Simulation summary

According to r²SCAN ΔSCF on r²SCAN+rVV10 geometries, a Sn atom (in C5H14NOSn; bonded to O, C and N, and to 2 O of the surface) of the adsorbed product of the step O-Sn(iPr)(NMe2)2* + H2O → O-Sn(iPr)(NMe2)(OH)* + HNMe2 (earlier: Sn(iPr)(NMe2)3 binds at O-H and loses NMe2 as HNMe2) on hydroxylated (0001) slab of wurtzite ZnO (bridging OH: 5.6 nm⁻²) (coverage 0.92 per nm²) (remark: not checked against measurements; the slab has an unscreened polarization field; the product may have lower forms) has a core-level Sn 3d5/2 binding-energy shift (relative to Sn bonded to 3 N and C in gaseous Sn(iPr)(NMe2)3) of -2.00 eV, an initial-state part of the Sn 3d5/2 shift (relative to Sn bonded to 3 N and C in gaseous Sn(iPr)(NMe2)3) of -1.10 eV and a final-state (screening) part of the Sn 3d5/2 shift (relative to Sn bonded to 3 N and C in gaseous Sn(iPr)(NMe2)3) of -0.90 eV.